intermetallic SrRhGa in P4/nmm by MACE-MPA-0 (machine-learned potential) -> Voigt–Reuss–Hill shear modulus 21.62 GPa, VRH Young's modulus 52.26 GPa, second-order elastic constant C11 77.99 GPa, second-order elastic constant C12 22.38 GPa, second-order elastic constant C13 16.57 GPa, second-order elastic constant C33 30.91 GPa
Rb₂CaZnF₆ (rubidium calcium zinc fluoride) in Fm3̄m by HSE06 -> calculated band gap E_g 7.92 eV
intermetallic VWCr₂ in Fm3̄m by r2SCAN -> D(E) averaged from about 0.2 eV below to about 0.2 eV above E_F 0.544 states/eV per atom, mean Fermi speed 5.171 10⁵ m/s, Voigt–Reuss–Hill shear modulus 115.0 GPa, VRH Young's modulus 302.5 GPa, second-order elastic constant C11 499.8 GPa, second-order elastic constant C12 158.8 GPa
ZrPt₂S₅Se in P3m1 by rVV10 (remark: doubtful: the gap is so narrow that the bands may be crossed or inverted) -> calculated min. direct gap 0.711 eV
Ta₂Ru₂CN in Pm by PBEsol -> E_form -0.25 eV per atom
ScZrCu6 in P4/mmm by r2SCAN+SOC -> E_form 0.06 eV per atom
Li₂YSbTe₃Se in Pm by PBEsol -> harmonic mean of the directional hole effective masses 0.293 m_0, Voigt–Reuss–Hill shear modulus 19.67 GPa, VRH Young's modulus 49.74 GPa, highest Gamma-point phonon wavenumber of the calculated cell 264.6 cm^-1, ΔH_mix relative to Li₂YSbTe₄ (P2/m) and Li₂YSbSe₄ (P2/m) -5.688 meV atom⁻¹, polycrystalline Poisson's ratio ν (Hill average) 0.264
PtRh3 in Cmmm by PBEsol -> speed of sound (shear waves, polycrystal) 3.181 km s⁻¹, θ_D from the mean sound velocity 439.1 K
CaBi₂ZrO₆ (calcium bismuth zirconium oxide) in R3 by MACE-MPA-0 (machine-learned potential) -> K_0 73 GPa
orthorhombic copper monotelluride, biaxially strained by +4.5% in the (001) plane by optB88-vdW -> D(E) averaged from about 0.2 eV below to about 0.2 eV above E_F 0.572 states/eV per atom, mean Fermi speed 4.919 10⁵ m/s, mean biaxial stress (tension positive) 1.572 GPa
GeSi₅C₆ in Pmm2, lattice parameters set to SnSi₅C₆ values by HSE06 -> calculated band gap E_g 2.20 eV
intermetallic BaNiLiGa in R3m by LDA (remark: doubtful: it includes the strain energy of another functional's geometry) -> E_form -0.23 eV per atom